First-principles data

When Li on Ga's site next to S on O's site in β-Ga2O3 [C2/m] (charge 0, on the Ga site with 4 O at 1.84 to 1.87 Å and the O site with 3 Ga at 1.84 to 1.94 Å, atom: Li with 4 O at 1.81 to 2.34 Å, 1 S at 2.52 Å and 1 Ga at 2.58 Å, part of the defect) is calculated with r2SCAN ΔSCF (remark: such values missed their lab check, which had only other elements), the Li 1s core-level shift with respect to Li_Ga in the -2 charge state is 0.92 eV, the initial-state Li 1s binding-energy shift with respect to the Li_Ga defect with charge -2 is 1.19 eV and the final-state relaxation contribution to the Li 1s BE shift (reference: Li on the Ga sublattice at charge -2) is -0.27 eV.
When the Li–F complex (Li_Mg–F_O) in MgO (magnesium monoxide) (charge 0, atom: Li with 5 O at 2.00 to 2.16 Å and 1 F at 2.34 Å, part of the defect) is calculated with PBEsol ΔSCF on r2SCAN geometries (remark: such values missed their lab check, which had only other elements), the Li 1s core-level shift with respect to Li_Mg in the -1 charge state is 0.62 eV.